{"formula": "defect chalcopyrite CdAl2Se4", "sg": "I-4", "case": "electrons", "xc": "r2SCAN+SOC", "highest power factor over relaxation time (with a coefficient of at least 100 microvolt per K, 900 K) [×10¹⁰ W/(m K² s)]": 9.8}
{"formula": "KGeON", "sg": "Pca21", "case": "holes", "xc": "HSE06+SOC", "highest power factor over relaxation time (300 K) [×10¹⁰ W/(m K² s)]": 7.3, "highest power factor over relaxation time (600 K) [×10¹⁰ W/(m K² s)]": 19, "highest power factor over relaxation time (900 K) [×10¹⁰ W/(m K² s)]": 24}
{"formula": "Sr5Te4S", "sg": "I4/mmm", "case": "electrons", "xc": "r2SCAN+SOC", "highest power factor over relaxation time (300 K) [×10¹⁰ W/(m K² s)]": 9.4, "highest power factor over relaxation time (600 K) [×10¹⁰ W/(m K² s)]": 26, "highest power factor over relaxation time (900 K) [×10¹⁰ W/(m K² s)]": 46}
{"formula": "In(TeO3)Cl", "sg": "P21/c", "case": "holes", "xc": "r2SCAN+SOC", "highest power factor over relaxation time (300 K) [×10¹⁰ W/(m K² s)]": 7.9, "highest power factor over relaxation time (600 K) [×10¹⁰ W/(m K² s)]": 15, "highest power factor over relaxation time (900 K) [×10¹⁰ W/(m K² s)]": 23}